Simulation summary

compound  symmetry  system  expt.  method  remark  result
wurtzite-stannite Cu2CdGeS4  Pmn21  light: lamp, lifetime: 1, gap: HSE06, bands: semilocal  -  AMSET (on r2SCAN's bands)  -  μ$_{n}$ in the cell 506.0 cm²/(V s); hole mobility (μ$_{h}$) of the cell's absorber 31.5 cm²/(V s)
SnAlAsO$_{4}$  Pbam  -  -  r2SCAN+rVV10  -  D$_{calc}$ 5.18 g/cm3; signed distance to the hull of all other phases (positive above) 105 meV per atom; energy of cohesion 5.19 eV per atom
MgMn3Ge2  P4mm  -  -  r²SCAN  the magnetic order is undecided  net magnetization 0.81 μB/atom
Ti2Mo3Al5  Cmmm  -  -  r²SCAN  -  volume per atom 15.3 Å³/atom
Cr$_{5}$Mg$_{2}$C$_{3}$  Pm  -  -  r²SCAN  -  calculated band-gap energy 0.00 eV
Y2CoSe2F4  Cm  -  -  r2SCAN+rVV10  -  D$_{calc}$ 5.54 g/cm3; signed distance to the hull of all other phases (positive above) 33 meV per atom; energy of cohesion 5.65 eV per atom; DOS at E$_{F}$ 0.05 per eV per atom
CaGaSb2  P21/c  -  -  r²SCAN  -  calculated band-gap energy 0.00 eV
AlCa$_{2}$Li$_{9}$NF$_{13}$  I4/mmm  -  -  r²SCAN  -  shear modulus 56 GPa; Young's modulus of elasticity 139 GPa
Sn$_{3}$Hf$_{5}$Ba  P4/mmm  -  -  r²SCAN  -  D$_{calc}$ 10.05 g/cm3; signed distance to the hull of all other phases (positive above) 151 meV per atom; energy of cohesion 5.15 eV per atom; DOS at E$_{F}$ 1.13 per eV per atom
ZrNO4  P-1  -  -  r2SCAN+rVV10  -  volume per atom 12.0 Å³/atom
Sc8Zr3S13  P-1  -  -  r2SCAN+rVV10  -  heat of formation -2.12 eV per atom
Fe2CoCu  Fm-3m  -  -  r²SCAN  -  heat of formation 0.04 eV per atom
LaZnO2  C2/m  -  -  r²SCAN  -  net magnetization 0.00 μB/atom
beta″ phase (Mg$_{5}$Si$_{6}$)  -  spin polarisation off  -  r²SCAN  -  volume per atom 18.0 Å³/atom
Au$_{2}$Co$_{2}$Se$_{5}$  P2/m  -  -  r2SCAN+rVV10  -  volume per atom 19.9 Å³/atom
Al$_{2}$Mn$_{2}$LaB  P4/mmm  -  -  r²SCAN  -  heat of formation -0.32 eV per atom
BaHgIn2Te4  P4/nbm  -  -  r2SCAN+rVV10  -  bulk elastic modulus 27 GPa
Ti4B2N  P21  -  -  r²SCAN  -  net magnetization 0.00 μB/atom
Na13Sn4TcO18  C2  -  -  HSE  -  calculated smallest direct band-gap energy E$_{g}$,dir 1.32 eV; calculated band-gap energy (incl. SOC) 1.28 eV
Mn$_{3}$VC  P4/mmm  -  -  r²SCAN  -  heat of formation -0.17 eV per atom
BeB2O4  Cc  -  -  r²SCAN  -  shear modulus 179 GPa; Young's modulus of elasticity 434 GPa
Fe$_{3}$YSi$_{2}$  P6/mmm  -  -  r²SCAN  -  volume per atom 14.3 Å³/atom
Sr3Al6P  Pm-3m  -  -  the learned potential PET-MAD, at its own relaxed structure and not DFT's  -  volume after relaxation with a machine learning potential 25.94 Å³/atom; MLIP formation energy (MLIP-relaxed structures) -0.350 eV per atom; ML-potential decomposition energy (negative if stable, all structures relaxed with the same potential) 168 meV per atom
ReSi18(NH)9(NH2)N20  P1  -  -  HSE  -  calculated smallest direct band-gap energy E$_{g}$,dir 2.81 eV
FeRh2Al3  P4/mmm  double counting: fixed, bands: r2scan, kelvin: 600  -  r2SCAN+DMFT at 600 K with a fixed double counting, paramagnetic  -  PM-state E$_{gap}$ (DMFT) 0.0 eV; maximum persistent local moment μ$_{loc}$ (one Cartesian component, paramagnetic DMFT) 0.53 μB; largest single-axis instantaneous local moment from dynamical mean-field theory 1.68 μB
GaCuBaP$_{2}$  Cmc2$_{1}$  -  -  HSE  -  heat of formation -0.73 eV per atom
(201)-oriented Fe$_{4}$MgP$_{2}$ surface  Pnnm  -  -  r²SCAN  -  surface formation energy 1.65 J/m²
cobalt monoxide  C2/m  -  CoO (Fm-3m): formation enthalpy = -57.5 kcal/mol, or -1.25 eV/atom (291 K)  r2SCAN+U  -  heat of formation -1.20 eV per atom
MgSi$_{2}$CN$_{2}$  Cc  -  -  r²SCAN  -  D$_{calc}$ 3.17 g/cm3; signed distance to the hull of all other phases (positive above) 79 meV per atom; energy of cohesion 5.64 eV per atom
orthorhombic BeAlBO4  Pnma, no. 62  -  -  a fit to the RPA's screening (on r2SCAN's bands)  -  range-separation parameter of the model dielectric function 1.54 Å⁻¹
ScMnSi  Pnma  -  -  r²SCAN  -  largest atom-resolved magnetic moment 3.36 μB; magnetic polarization J 0.00 T; Fermi-level spin polarization magnitude 0.00 %
Be3Sb2P4  P21212  -  -  r2SCAN+rVV10  -  D$_{calc}$ 3.75 g/cm3; signed distance to the hull of all other phases (positive above) 104 meV per atom; energy of cohesion 3.68 eV per atom; DOS at E$_{F}$ 0.05 per eV per atom